PBEsol predicts that GaZrP2F [Amm2] has a highest zone-centre vibration of the computed cell of 414.9 cm⁻¹.
PBEsol predicts that SnSiC2 [No. 115] has a highest zone-centre vibration of the computed cell of 711.3 cm⁻¹ and an energy of mixing from SnC and SiC in the F-43m structure of 98.77 meV/atom.
MACE-MPA-0 (machine-learned potential) gives SrCa3Hf2Sn2O12 [P-4] a highest zone-centre vibration of the computed cell of 788.7 cm⁻¹.
PET-OMat-S+D3(BJ) (machine-learned potential) predicts that As4S4TeSe [No. 44] (remark: doubtful: it relaxed to a cell whose proportions differ from the given one's by over 8%) has a highest zone-centre vibration of the computed cell of 374.3 cm⁻¹ and an energy of mixing from As2S2Te and As2S2Se in the I41md structure of 1.182 meV/atom.
MACE-MPA-0 (machine-learned potential) gives CsYCdN2 [P222] a highest zone-centre vibration of the computed cell of 525.7 cm⁻¹.
PBEsol gives InAl2GaO6 [No. 146] a highest zone-centre vibration of the computed cell of 677.9 cm⁻¹ and an energy of mixing from InAl3O6 and InGa3O6 in the R3 structure of 11.27 meV/atom.
WC predicts that Al4Sb2AsP [No. 111] has a highest zone-centre vibration of the computed cell of 376.0 cm⁻¹ and an energy of mixing from Al4As3P and Al4Sb3P in the P-43m structure of 19.10 meV/atom.
SevenNet-0 (machine-learned potential) predicts that Ca2Ti2O5S [No. 38] has a highest zone-centre vibration of the computed cell of 813.8 cm⁻¹.
PBEsol predicts that Li4Ti2SiGeO10 [No. 115] has a highest zone-centre vibration of the computed cell of 935.0 cm⁻¹ and a hole mass (harmonic mean over directions) of 1.520 m_e.
PBEsol predicts that AlGa3O6 [R3] has a highest zone-centre vibration of the computed cell of 686.5 cm⁻¹ and an energy of mixing from Al2O3 and Ga2O3 in the R-3c structure of 4.730 meV/atom.
PBE gives NaCl-type SrSe a highest zone-centre vibration of the computed cell of 140.0 cm⁻¹.
LDA predicts that CsCdI3 [Pm-3m] has a highest zone-centre vibration of the computed cell of 140.3 cm⁻¹.